Calculated properties

Ge4RuP4 [P1]; WC (remark: doubtful); electron effective mass m* 0.23 m_e